* InGaZnO4 (amorphous, quench rate = 270 K/ps), O atom (bonded to 2 In and 3 Zn at 2.08 to 2.33 Å), defect-free, melt-quenched sample 4: HSE06 on r²SCAN geometries (remark: such values missed their lab check; a learned potential made the glass) ¹⁷O NMR quadrupolar coupling parameter C_Q 2.36 MHz